electron ionization of gaseous Pt(PF3)3 with neutral loss of Pt(PF3)2 to leave PF3⁺ and 2 free electrons | PBE0-D3(BJ)//ωB97X-D3(BJ) (remark: not checked against measurements) | thermodynamic threshold (T = 0 K): 12.63 eV
gas-phase DI channel e⁻ + MnOF2 → 2e⁻ + MnF2⁺ + O | B2GP-PLYP-D3(BJ)//ωB97X-D3(BJ) (remark: not checked against measurements; spin-contaminated) | thermodynamic threshold (T = 0 K): 12.99 eV
gas-phase ion-pair formation e⁻ + MoCl3(NEt2) → MoCl3⁻ + NEt2⁺ (rearranged) + e⁻ | B2GP-PLYP-D3(BJ)//ωB97X-D3(BJ) (remark: not checked against measurements) | thermodynamic threshold (T = 0 K): 5.84 eV
the gas-phase dissociative ionization e⁻ + GeEt → Ge⁺ + C2H5 + 2 e⁻ | CCSD(T)//ωB97X-D3(BJ) (remark: not checked against measurements) | thermodynamic threshold (T = 0 K): 10.21 eV
the gas-phase dissociative electron attachment e⁻ + SeBr → Se + Br⁻ | CCSD(T)//ωB97X-D3(BJ) (remark: not checked against measurements) | thermodynamic threshold (T = 0 K): -1.05 eV
the gas-phase dissociative electron attachment e⁻ + RuHCl3 → RuCl3⁻ + H | B2GP-PLYP-D3(BJ)//ωB97X-D3(BJ) (remark: not checked against measurements; a ground state's spin is unsure) | thermodynamic threshold (T = 0 K): -1.24 eV
gas-phase DI channel e⁻ + FeO2 → 2e⁻ + FeO⁺ + O | ωB97M-V//ωB97X-D3(BJ) (remark: not checked against measurements; unsure, as CCSD(T) disagrees; a ground state's spin is unsure) | thermodynamic threshold (T = 0 K): 12.27 eV
CF3CH(CF2)OH⁻ formation by electron attachment to gas-phase (CF3)2CHOH with loss of a neutral fluorine atom, parent molecule: hexafluoroisopropanol | B2GP-PLYP-D3(BJ)//ωB97X-D3(BJ) (remark: not checked against measurements) | thermodynamic threshold (T = 0 K): 3.62 eV
gas-phase dissociative electron attachment e⁻ + Zr(NHMe)(OMe)3 → Zr(NHMe)(OMe)2 + OCH3⁻ | ωB97M-V//ωB97X-D3(BJ) (remark: not checked against measurements) | thermodynamic threshold (T = 0 K): 3.35 eV
gas-phase dipolar dissociation e⁻ + IrF → Ir⁺ + F⁻ + e⁻ | r²SCAN-D4//ωB97X-D3(BJ) (remark: not checked against measurements; includes a large, rough spin-orbit shift; a ground state's spin is unsure) | thermodynamic threshold (T = 0 K): 9.87 eV
gas-phase ion-pair formation e⁻ + InMe2(OiPr) → InMe(OiPr)⁺ + CH3⁻ + e⁻ | CCSD(T)//ωB97X-D3(BJ) (remark: not checked against measurements) | thermodynamic threshold (T = 0 K): 8.98 eV
F⁻ production by DEA to gas-phase ZrFCl2 with ZrCl2 as the neutral fragment | ωB97M-V//ωB97X-D3(BJ) (remark: not checked against measurements) | thermodynamic threshold (T = 0 K): 3.50 eV
gas-phase dissociative electron attachment e⁻ + InMe(OiPr) → In(OiPr)⁻ + CH3 | B2GP-PLYP-D3(BJ)//ωB97X-D3(BJ) (remark: not checked against measurements) | thermodynamic threshold (T = 0 K): 0.39 eV
gas-phase dissociative electron attachment e⁻ + MoCpMe(CO)3 → MoCp(CO)3 + CH3⁻ | B2GP-PLYP-D3(BJ)//ωB97X-D3(BJ) (remark: not checked against measurements) | thermodynamic threshold (T = 0 K): 2.01 eV
H⁺ fragment ion production via e⁻ + SnHI3 → SnI3 + H⁺ + 2e⁻ in the gas phase | B2GP-PLYP-D3(BJ)//ωB97X-D3(BJ) (remark: not checked against measurements) | thermodynamic threshold (T = 0 K): 16.11 eV
gas-phase dissociative electron attachment e⁻ + PMe2Ph → PMePh + CH3⁻ | PBE0-D3(BJ)//ωB97X-D3(BJ) (remark: not checked against measurements) | thermodynamic threshold (T = 0 K): 2.93 eV
gas-phase dissociative electron attachment e⁻ + GaMe(CF3) → Ga(CF3)⁻ + CH3 | CCSD(T)//ωB97X-D3(BJ) (remark: not checked against measurements) | thermodynamic threshold (T = 0 K): 0.65 eV
reaction FeBr(CO)4(g) + e⁻ → FeBr(CO)3⁺(g) + CO(g) + 2e⁻ | r²SCAN-D4//ωB97X-D3(BJ) (remark: not checked against measurements) | thermodynamic threshold (T = 0 K): 9.90 eV
Cl⁺ fragment ion production via e⁻ + MoF3Cl → MoF3 + Cl⁺ + 2e⁻ in the gas phase | ωB97M-V//ωB97X-D3(BJ) (remark: not checked against measurements) | thermodynamic threshold (T = 0 K): 16.24 eV
electron ionization of gaseous RhCl(OH) with neutral loss of RhCl to leave OH⁺ and 2 free electrons | PBE0-D3(BJ)//ωB97X-D3(BJ) (remark: not checked against measurements) | thermodynamic threshold (T = 0 K): 15.94 eV
electron-impact fragmentation of (CF3CO)2O gas into the anion CF3CO2⁻ and the cation CF3CO⁺, parent molecule: trifluoroacetic anhydride | B2GP-PLYP-D3(BJ)//ωB97X-D3(BJ) (remark: not checked against measurements) | thermodynamic threshold (T = 0 K): 7.98 eV
gas-phase ion-pair formation e⁻ + EtCpH → C7H9⁺ (SMILES C[CH]C1=CC=CC1) + H⁻ + e⁻, parent molecule: 1-ethylcyclopentadiene | CCSD(T)//ωB97X-D3(BJ) (remark: not checked against measurements) | thermodynamic threshold (T = 0 K): 9.30 eV
gas-phase ion-pair formation e⁻ + CH3CO → CMe⁺ + O⁻ + e⁻, parent molecule: acetyl radical | PBE0-D3(BJ)//ωB97X-D3(BJ) (remark: not checked against measurements) | thermodynamic threshold (T = 0 K): 15.07 eV
the gas-phase ion-pair formation e⁻ + SbH2(iPr) → SbH2⁻ + iPr⁺ + e⁻ | r²SCAN-D4//ωB97X-D3(BJ) (remark: not checked against measurements) | thermodynamic threshold (T = 0 K): 8.01 eV